compound  symmetry  functional  result
Fr2TcBr6  Fm-3m  r2SCAN+rVV10  electron density of states mass 3.1 m_e; effective density of conduction states at 300 K 1.4e+20 per cm³; distance to the next conduction band of its spin 0.07 eV; hole mass 4.0 m_e; hole density of states mass 5.1 m_e; effective density of valence states at 300 K 2.9e+20 per cm³
CuF₂La₂N₂  I4/mmm  DFT (r2SCAN)  nearest neighbours (Cu–N) 2.00 Å; nearest neighbours (La–N) 2.57 Å; nearest neighbours (La–F) 2.59 Å
C₂₂H₁₈Cl₂N₂Pd  P-1  hybrid DFT (HSE06)  calculated least direct gap 3.89 eV; calculated band gap with spin-orbit coupling 3.85 eV
V2Ru3Ga  P4/mmm  DFT (r2SCAN)  electrons per atom (filled shells, Ga 4p) 2.2; band centre from the Fermi level (filled shells, Ga 4p) -4.39 eV
Li2PaUN4  I-4m2  DFT (r2SCAN)  magnetisation 0.11 T
Li2CuCl4  C2/m  r2SCAN+U  mean Bader basin volume (Li) 3.7 Å³; mean Bader basin volume (Cu) 10.7 Å³; mean Bader basin volume (Cl) 28.9 Å³
GePd₄Sr  C2/m  DFT (r2SCAN)  resistivity times mean free path along worst axis 23.4 ×10⁻¹⁶ Ω m²
Nb3VMo  C2/m  DFT (r2SCAN)  volume 16.8 Å³/atom